DFT results

With r²SCAN on HSE06 geometries, we obtain for a technetium-for-zinc substitution in B4 zinc oxide (charge +2, spin 1/2, about Cs symmetry, nucleus: Zn with 4 O at 1.97 to 2.02 Å, 3.42 Å from the atom with the most spin) (remark: the ground state is unsure; the isotropic part lacks core polarization) an a$_{iso}$(⁶⁷Zn) of 9.89 MHz and an axial component (A∥ − A$_{iso}$)/2 of the ⁶⁷Zn hyperfine tensor of 0.57 MHz.
Calculations on a nitrogen-for-oxygen substitution paired with a zinc-for-tin substitution in rutile tin dioxide (P4$_2$/mnm, #136) (charge -2, spin 1/2, about C2v symmetry, nucleus: Zn with 1 N at 2.06 Å and 5 O at 2.06 to 2.14 Å, part of the defect, 2.06 Å from the atom with the most spin) with hybrid DFT (HSE06) (remark: the isotropic part lacks core polarization) yield an a$_{iso}$(⁶⁷Zn) of -18.8 MHz and an axial component (A∥ − A$_{iso}$)/2 of the ⁶⁷Zn hyperfine tensor of -0.73 MHz.